DFT results

crystal & system & theory & Sn 5p contribution to the orbital occupied by the extra electron in the fragmented anion [%] & Cl 3p contribution to the orbital occupied by the extra electron in the fragmented anion [%] & √⟨r²⟩ for the orbital holding the added electron in the fragmented anion [Å] \\
\hline
gaseous SnCl2(NMe3) & name: dichloro(trimethylamine)tin & ωB97M-V//ωB97X-D3(BJ) & 88 & 10 & 2.1 \\